Calculated properties

Zr substituting for W in amorphous W₃₉Si₂₃N₃₈, average over sites
functional: DFT (r2SCAN)
remark: a learned potential made the glass
Bader charge of Zr: 1.69 e
Bader volume of Zr: 12.6 Å³
magnetic moment of Zr: 0 μB
distance from Zr to its nearest atom: 2.15 Å

I adsorbed on clean Ge(100)-p(2×2) with tilted dimers, 9.4 atoms/nm², reaction 1/2 I2(g) → I(surface), simulation cell with a 1.28 nm² cross-section parallel to the surface
functional: HSE06//r²SCAN+rVV10
remark: r2SCAN+rVV10 missed its lab check on metals; a rebuilt layer, which a real surface needn't reach
mean reaction energy (from zero up to this coverage): -0.89 eV
mean reaction energy (from 7.8 per nm² up to this coverage): -0.27 eV

reaction of [Zn(H₂O)₆]²⁺ with C₂H₆O₇P₂²⁻ in water to give [Zn(C₂H₆O₇P₂)(H₂O)₄] and 2 H₂O, ligand, in any protonation state: 1-hydroxyethane-1,1-diphosphonate
functional: r²SCAN-D4/SMD//B3LYP-D4 with no outer waters
remark: the same calculation in ωB97M-V/SMD missed its lab check; the method's mean absolute error on like measurements is 10.1 log units
log10 of the binding constant at 25 °C: 14.7

H₂O₂ cleavage of the Ga-N bond in Ga(OH)F(H₂O)-NHGa(OH)₂(H₂O), a cluster model of GaN, in aqueous solution, with the O-O bond of H₂O₂ left intact, microsolvated by 3 extra waters, 1 mol/L etchant, metal binds the entering ligand first
functional: r²SCAN-D4/SMD//B3LYP-D4
remark: this method missed its lab check; the change with temperature is unreliable; the metal has fewer neighbors than in many solids, so may react far more easily than its film; the metal may hold too few waters; ωB97M-V's barriers on metals are below measured ones; forms with a further bridge, which can be much lower, were left out
log10 of the Eyring rate per bond in s⁻¹ (80 °C, 1 mol/L of etchant): 2.5

alpha-Al₂O₃ in No. 167, Co(Al) defect, charge -1, spin 3/2, about C3 symmetry, nucleus: Al with 6 O at 1.81 to 1.98 Å, 3.57 Å from the atom with the most spin, mean of 3 alike
functional: hybrid DFT (HSE06)
remark: the isotropic part lacks core polarization
isotropic ²⁷Al hyperfine coupling a: 0.54 MHz
axial ²⁷Al hyperfine coupling b (A∥ = a + 2b): 0.43 MHz

amorphous InGaZnO₄, In atom (bonded to 6 O; 2.48 Å from the defect) at interstitial H (charge +1; as a hydroxyl; nearest metals In at 2.5 Å, Zn at 2.5 Å, Zn at 2.5 Å, Ga at 2.8 Å and Zn at 3.1 Å)
functional: DFT (r2SCAN)
remark: such values missed their lab check, which had only other elements; a learned potential made the glass
quadrupole coupling C_Q of ¹¹⁵In: 257 MHz
field-gradient asymmetry η: 0.66

AlIr in No. 221, Br bound to the Ir vacancy, Br with 8 Al and 5 Ir neighbors, incl. vacancy formation, μ_Br from HBr with H₂ released, μ_Ir from pure Ir
functional: RPBE on rescaled r²SCAN geometries
remark: not checked against measurements; the real crystal is probably full of vacancies, unlike this ideal one
solution energy (without zero-point energy): 6.34 eV
solution energy (with zero-point energy from r2SCAN): 6.34 eV

B4 OZn, Ag(Zn)–V(O) center, net magnetization 1 μB (q = 0), 0 μB (q = -1)
functional: HISS
remark: one charge is never the lowest (negative U); such values missed their lab check
emission width at 0 K (hole capture at charge -1): 0.40 eV

ordered Mg₀.₇₅Cd₀.₂₅Te in No. 215, Fe(Mg) defect, atomically ordered alloy
functional: r²SCAN+rVV10
distance from the Fe atom to its nearest neighbour, Te (charge +1): 2.62 Å
displacement of the Fe atom from the lattice site (charge +1): 0.01 Å
distance from the Fe atom to its nearest neighbour, Te (charge 0): 2.66 Å
displacement of the Fe atom from the lattice site (charge 0): 0.01 Å
distance from the Fe atom to its nearest neighbour, Te (charge -1): 2.64 Å
displacement of the Fe atom from the lattice site (charge -1): 0.01 Å

NbSi2 in P6222, interstitial Sb
functional: PBEsol on r²SCAN geometries
remark: not checked against measurements; it pushes an atom of Si off its site
solution energy (against bulk Sb): 4.45 eV

NiSi in No. 62, migration of the iodine interstitial, ground state I_Si with the Si atom pushed out, slow axis [001]
functional: r²SCAN + harmonic transition-state theory
remark: not checked against measurements; the lowest interstitial has a host atom off its site, which may take a high barrier to reach; the small cell strains the interstitial, raising its energy; the small cell strains the saddle, raising its energy; one saddle of the network is mostly a move of host atoms, with an assumed prefactor; most of the impurity would be trapped at vacancies, so a measured diffusivity would be lower
log10 of the diffusivity in m²/s (100 °C): -38.8
log10 of the diffusivity in m²/s (400 °C): -24.4
log10 of the diffusivity in m²/s (800 °C): -17.9
activation energy of diffusion (Arrhenius slope at 400 °C): 2.36 eV
log10 of the diffusion prefactor D0 in m²/s (400 °C): -6.7

a-In-Ga-O (cation ratio In:Ga = 1:2), In atom (bonded to 5 O at 2.06 to 2.22 Å), pristine, quenched model 5
functional: r²SCAN with semicore states
remark: such values missed their lab check, which had only other elements; a learned potential made the glass; the sign means little, as η is near 1
quadrupole coupling C_Q of ¹¹⁵In: -147 MHz

ordered Ga₀.₇₅Al₀.₂₅P in No. 215, Hf(Ga) defect, atomically ordered alloy
functional: hybrid DFT (HSE06)
remark: spin-orbit coupling matters here, and is left out; less sure for a partly filled d or f shell; this method missed its lab check
transition level above valence band (+1/0): 1.61 eV
transition level below conduction band (+1/0): 0.68 eV

polar orthorhombic (Pca21) ZrO2 with Zn on 3.12% of the cation sites and W on 3.12% of the cation sites, stress-free, one quasi-random Zr30ZnWO64 cell, lowest unconstrained path found for polarization reversal in 32 formula units
functional: HSE06 on r²SCAN+rVV10 geometries
remark: not checked against measurements
switching barrier: 14.3 meV per formula unit

hexagonal La₂O₃ in No. 164, Ni(La) defect, net magnetization 4 μB (q = +1), 3 μB (q = 0)
functional: DFT (r2SCAN)
remark: the same atoms are lower as another defect; the host itself traps this carrier about as well; this method missed its lab check
transition level above valence band (+1/0): 0.22 eV
transition level below conduction band (+1/0): 4.00 eV

Zn_4/O-TiN(111) (full O layer on the next N sites), adsorbed without reacting with the surface
functional: RPBE
remark: the same calculation in r2SCAN+rVV10 missed its lab check; a larger cell may hold a lower, longer shape; an idealized termination
energy of the heaped or upright form less the flat-lying form: 0.51 eV

gaseous Al(CF3), name: (trifluoromethyl)aluminium
functional: binary-encounter-Bethe (BEB) theory on G0W0 levels//ωB97X-D3(BJ)
remark: not checked against measurements
total electron-impact ionization cross section at 70 eV: 8.05 Å²
total electron-impact ionization cross section at 100 eV: 8.21 Å²
total electron-impact ionization cross section at 200 eV: 7.07 Å²
total electron-impact ionization cross section at 500 eV: 4.47 Å²
total electron-impact ionization cross section at 1000 eV: 2.80 Å²

HF-loaded (1.0 per nm²) GaN(101̄0) with one NH₂ bound to each top Ga and one H bound to each top N, simulation cell with a 0.99 nm² cross-section parallel to the surface
functional: HSE06//r²SCAN+rVV10
shift of the vacuum level from the unmodified surface (against the potential deep in the slab): 0.30 eV

surface reaction CF₂C(O)CHC(CF₃)O* → CF₃C(O)CHC(CF)O* + F* over θ-CuAl₂(101) (Al/Cu termination)
functional: RPBE//rev-vdW-DF2
remark: not checked against measurements
reaction energy (each species adsorbed separately): -2.09 eV

bare Ta(110), surface Ta atom (bonded to H and 10 Ta, and to Si of the adsorbate; level with the adsorbate-free surface's top heavy atom) beside reacted SiH2I2 (split into SiH (on Ta), H (on Ta) and 2 × I (on Ta)), coverage 0.81 per nm²
functional: PBEsol ΔSCF on r²SCAN+rVV10 geometries
remark: its lab check passed, but had no case like this; other products may be lower
core-level Ta 4f7/2 binding energy (from the Fermi level, calibrated to one measured line): 21.76 eV
core-level Ta 4f7/2 binding-energy shift (relative to the substrate's own line): 0.20 eV

a-InGaZnO (In:Ga:Zn = 3:2:1), O atom (bonded to 3 In and 1 Zn; 3.84 Å from the defect) at an O vacancy holding one H (charge +1; as H on metal; the missing O was bonded to 2 In, 1 Ga and 1 Zn; nearest metals In at 2.0 Å, In at 2.1 Å, Ga at 2.7 Å, Zn at 2.9 Å and Zn at 3.0 Å)
functional: LAK on r²SCAN geometries
remark: such values missed their lab check; a learned potential made the glass
quadrupole coupling C_Q of ¹⁷O: 5.01 MHz

Si in No. 227, 30° Shockley partial dislocation with an Be interstitial, Burgers vector 1/6⟨112⟩, line along ⟨110⟩, glide plane (111), core structure: glide set, with its core atoms paired along the line, one defect per 15.4 Å of line
functional: HSE06 on r²SCAN geometries
remark: not checked against measurements
most stable charge state (at the core, Fermi level at mid-gap): 0.00 e
most stable charge state (in the bulk, Fermi level at mid-gap): 1 e
transition level above the bulk valence band (+2/0, at the core): 0.25 eV
transition level above the bulk valence band (+2/+1, in the bulk): 0.42 eV
transition level above the bulk valence band (+1/0, in the bulk): 0.89 eV

O adatom on Os(0001)
functional: transition-state theory on PBEsol with r²SCAN+rVV10's prefactor
remark: the same calculation in r2SCAN+rVV10 missed its lab check on barriers
rate per path of hopping in the easiest direction (25 °C): 2.9 s⁻¹
rate per path of hopping in the easiest direction (100 °C): 990 s⁻¹
rate per path of hopping in the easiest direction (250 °C): 760000 s⁻¹
rate per path of hopping in the easiest direction (400 °C): 3.1e+07 s⁻¹

Si₂₂C₂₂O₃₃H₆₆ supercell representing low-k OSG (SiCOH) with one terminal methyl per Si, reaction Si-CH3 + H2S → Si-SH + CH4 of one molecule with one Si-CH3 bond, typical single bond (1.84 Å), attacked Si coordinated by O (1.62, 1.63, 1.63 Å) and C (1.84 Å), leaving C with 3 H and 1 Si neighbours at 111°, 111° and 111° to the bond
functional: PBE0-D3(BJ) on r²SCAN+rVV10 geometries
remark: the glass is a bond-switching model
theoretical gap of the cell at Γ (before the molecule comes): 7.65 eV
theoretical gap of the cell at Γ (with the molecule beside it, before it reacts): 6.79 eV
theoretical gap of the cell at Γ (at the transition state): 6.01 eV
theoretical gap of the cell at Γ (in the product): 7.07 eV

5-fold site on the GaF₃(011̄2) surface, ligand transfer F* + B(CH3)3 → CH3* + BF(CH3)2, which hands CH3 to a top Ga atom (originally bonded to 5 F), simulation cell with a 2.01 nm² cross-section parallel to the surface
functional: RPBE//r²SCAN+rVV10
remark: r2SCAN+rVV10 missed its lab check on barriers; a lower path may exist
activation barrier (from the adsorbed state): 0.40 eV
transition-state energy (relative to the separated reactants): 0.67 eV
reverse barrier (from the adsorbed products): 0.86 eV

reaction Rh(EtCp)(cod)* → Rh(cod)* + (EtCp)* on Rh(111) precovered with 5.7 CO per nm², 1.57 nm² cell, cod: 1,5-cyclooctadiene
functional: RPBE//rev-vdW-DF2
remark: the saddle is mainly another motion than the bond's breaking
activation barrier from the adsorbed reactant: 0.21 eV

reaction Mo(CH2CHCH2)Cp(CO)2* → MoCp(CO)2* + CH2CHCH2* on Mo(110) precovered with 9.1 CO per nm², 1.75 nm² of surface per periodic cell
functional: r²SCAN+rVV10//rev-vdW-DF2
remark: the same calculation in rev-vdW-DF2 missed its lab check on clean surfaces' barriers; the barrier may be far too high, as the path may not begin at the reactant's lowest pose; any barrier to entering the layer is left out
energy of the transition state relative to the gas-phase reactant: -2.30 eV

amorphous Hf2Si2O5N2, reaction Si-O + NH3 → Si-NH2 + H-O of one molecule with one Si-O bond, at one 1.59 Å bond picked for a low transition state, with the attacked Si bonded to 3 O and 1 N, and the leaving O to 1 Si and 1 Hf at an angle of 132° to the bond
functional: rev-vdW-DF2 on r²SCAN+rVV10 geometries
remark: the same calculation in r2SCAN+rVV10 missed its lab check on reaction energies; a learned potential made the glass; other bonds change too; the search is unsure in glasses with a metal
reaction energy (from the free gas and the empty glass, negative if favourable): 0.23 eV

a-Ga-Sn-O (Ga:Sn = 1:1) containing an H_i defect, -1 charge state, H–Sn bond length 1.72 Å, shortest H···O distance 2.50 Å
functional: DFT (r2SCAN)
remark: a learned potential made the glass; this method's wavenumbers just missed their lab check
highest harmonic wavenumber of H: 1841 cm-1
Bader charge of H: -0.33 e

one Au adatom at the triangular-microfaceted B step of the Zr(0001) surface
functional: transition-state theory on PBEsol
remark: the same calculation in r2SCAN+rVV10 missed its lab check on barriers; the prefactor is assumed, and may be tenfold off
rate per path of descending the step by exchange (25 °C): 3.7e+06 s⁻¹
rate per path of descending the step by exchange (100 °C): 4.8e+07 s⁻¹
rate per path of descending the step by exchange (250 °C): 9e+08 s⁻¹
rate per path of descending the step by exchange (400 °C): 4.6e+09 s⁻¹

rutile O₂Sn in No. 136, Ca(Sn) defect, charge 0, spin 1, about C2v symmetry, nucleus: Sn with 6 O at 2.04 to 2.07 Å, 4.73 Å from the atom with the most spin, mean of 4 alike
functional: DD-PBE0 on HSE06 geometries
remark: the isotropic part lacks core polarization
isotropic ¹¹⁹Sn hyperfine coupling a: 7.98 MHz
axial ¹¹⁹Sn hyperfine coupling b (A∥ = a + 2b): -0.51 MHz

product complex of the gas-phase ligand exchange ScCp3 + AlCl3 → ScCp2Cl + AlCpCl2, singlet spin state
functional: ωB97X-D3(BJ)
Sc-C distance (bond that the reaction breaks): 4.85 Å
Sc-C Mayer bond order (bond that the reaction breaks): 0.00
Al-Cl distance (bond that the reaction breaks): 2.29 Å
Al-Cl Mayer bond order (bond that the reaction breaks): 0.63
Sc-Cl distance (bond that the reaction forms): 2.57 Å
Sc-Cl Mayer bond order (bond that the reaction forms): 0.56